SeO2Cl2 [Fdd2], at 2 GPa by DD-RSH-CAM → calculated E_gap 5.66 eV
monoclinic YLuCl₂Br₄ [No. 5] by HSE06+D3 → calculated E_gap 5.39 eV
rhombohedral Ta₇Cu₆ [No. 166], (0001) plane strained biaxially by +0.5% by DFT-PBEsol → calculated E_gap 0.00 eV
Ba3Li3CdAu4 [Cm], on the lattice of Ba3Mg3CdAu4 by WC → calculated E_gap 0.00 eV
Xe [Fm-3m] by vdW-DF3-opt2 → calculated E_gap 5.96 eV; vs observed: Xe (solid): band gap = 9.3 eV (solid, at zero pressure)
monoclinic MgCd₂Zn₂O₅ [No. 8] by HISS → calculated E_gap 2.80 eV
monoclinic C₁₈H₁₀Cl₂As₂O₄ [No. 14] by HISS+SOC → calculated E_gap 0.00 eV
tetragonal YPd₅Te [No. 123] by revTPSS → calculated E_gap 0.00 eV
monoclinic C₅RuSe₅ [No. 15] by hybrid DFT (HSE06) → calculated E_gap 1.75 eV
monoclinic Zr₂NbSnS₈ [No. 10] by HSE06+D3(BJ) → calculated E_gap 0.00 eV
monoclinic AsS [No. 15], P = 6 GPa by rev-vdW-DF2 → calculated E_gap 0.78 eV; vs observed: AsS (α-realgar, P21/c) at ambient pressure: band gap = 2.4 eV
trigonal PbGe₁₄Si [No. 156] by hybrid DFT (HSE06) → calculated E_gap 0.00 eV